Q: What does LDA give for CdHg7Zn2Te10 (P1) (remark: doubtful: it includes the strain energy of another functional's geometry)?
A: The ΔHf is -0.22 eV per atom.